Simulation summary

Formula	Space group	System	Method	Remark	Result
orthorhombic Fe₂HfMn₂Si₄Zr	C222	+1.8% shear strain between [010] and [001]	r²SCAN+rVV10	-	density of states within about 0.2 eV of the Fermi level 0.406 states/eV per atom; spin polarisation near the Fermi level 25.63 %; largest spin moment on one atom 2.729 μB
LaPd3Au2	P6/mmm	-	r²SCAN	-	density of states within about 0.2 eV of the Fermi level 0.357 states/eV per atom; Drude plasma energy (mean over directions) 4.230 eV; Drude plasma energy (in the basal plane) 3.128 eV; Drude plasma energy (along c) 5.841 eV; resistivity times mean free path, ρλ (mean over directions) 17.38 10⁻¹⁶ Ω m²; resistivity times mean free path, ρλ (in the basal plane) 25.17 10⁻¹⁶ Ω m²
ZrAu2Al	P63/mmc	-	rev-vdW-DF2	-	density of states within about 0.2 eV of the Fermi level 0.526 states/eV per atom
tetragonal CrGe₂	I4/mmm	-	LAK	-	density of states within about 0.2 eV of the Fermi level 0.116 states/eV per atom
orthorhombic Ir₅Ta₃	Amm2	-	r²SCAN	-	density of states within about 0.2 eV of the Fermi level 0.506 states/eV per atom
La3Te2S	P-3m1	at 6 GPa	r²SCAN+SOC	-	density of states within about 0.2 eV of the Fermi level 0.607 states/eV per atom
ZrPtIn	P-62m	-	GGA-PBEsol	-	density of states within about 0.2 eV of the Fermi level 0.310 states/eV per atom; shear modulus (Hill average) 66.64 GPa; Young's modulus (Hill average) 175.1 GPa; elastic constant C11 254.1 GPa; elastic constant C12 116.4 GPa; elastic constant C13 124.8 GPa
SrFeCoP2	I-4m2	-	PBEsol+U+SOC	-	density of states within about 0.2 eV of the Fermi level 0.445 states/eV per atom
tetragonal Mo₂Nb₃Ru	P4/mmm	on the lattice of V3Mo2Ru	TPSS	-	density of states within about 0.2 eV of the Fermi level 0.597 states/eV per atom
tetragonal Hf₄N₃	I4/mmm	-	LDA	-	density of states within about 0.2 eV of the Fermi level 0.453 states/eV per atom
RhCo3Al4	P4/mmm	-	r²SCAN	-	density of states within about 0.2 eV of the Fermi level 0.448 states/eV per atom
rhombohedral C₂Ti₃	R3̄c	on the lattice of Mo3C2	GGA-PBEsol	-	density of states within about 0.2 eV of the Fermi level 0.589 states/eV per atom
monoclinic AgAu₂In₂Pd	C2	-	LDA	doubtful: the cells may differ in a second way, such as a distortion that only some of them made, so their differences needn't come from the stated change	density of states within about 0.2 eV of the Fermi level 0.306 states/eV per atom
trigonal HfTe₆Ti₂	P3̄1m	-	vdW-DF3-opt1	-	density of states within about 0.2 eV of the Fermi level 0.464 states/eV per atom
orthorhombic Cu₂LaY	Amm2	on the lattice of LaYPd2	WC	-	density of states within about 0.2 eV of the Fermi level 0.944 states/eV per atom; mean Fermi velocity 2.545 10⁵ m/s
tetragonal LaPt₂Zn₂	P4/mmm	-	vdW-DF3-opt2	-	density of states within about 0.2 eV of the Fermi level 0.467 states/eV per atom
trigonal AgSi₂SrZn₂	P3̄m1	-	BEEF-vdW	-	density of states within about 0.2 eV of the Fermi level 0.459 states/eV per atom
Fe2Ga2S5	P-3m1	+1.2% uniaxial strain along [11-20]	r²SCAN	not the ground state; doubtful: the run may have ended in a false, metastable or unconverged electronic or spin state	density of states within about 0.2 eV of the Fermi level 0.600 states/eV per atom; spin polarisation near the Fermi level -99.80 %
tetragonal AlCaMgZn₂	I4̄m2	-0.75% biaxial strain in the (001) plane	SOGGA	-	density of states within about 0.2 eV of the Fermi level 0.495 states/eV per atom; energy relative to the unstrained cell 0.902 meV/atom; mean in-plane stress, positive in tension -0.604 GPa
tetragonal AlRh₂Ta	P4/mmm	on the lattice of WRh2Al	HSE	-	density of states within about 0.2 eV of the Fermi level 0.356 states/eV per atom; mean Fermi velocity 8.033 10⁵ m/s
tetragonal AlIr₂YZr	I4̄m2	+2.4% uniaxial strain along [001], other dimensions held	vdW-DF-cx	-	density of states within about 0.2 eV of the Fermi level 0.715 states/eV per atom; energy relative to the unstrained cell 8.214 meV/atom; uniaxial stress, positive in tension 5.454 GPa
tetragonal Al₂Ta₂Ti	P4/mbm	-	HSE	-	density of states within about 0.2 eV of the Fermi level 0.428 states/eV per atom
trigonal Au₂MgSn₂Sr	P3̄m1	on the lattice of SrMgAu2Ga2	optPBE-vdW	-	density of states within about 0.2 eV of the Fermi level 0.381 states/eV per atom
tetragonal Hf₂HgTi	P4/mmm	-	mBEEF	doubtful	density of states within about 0.2 eV of the Fermi level 0.944 states/eV per atom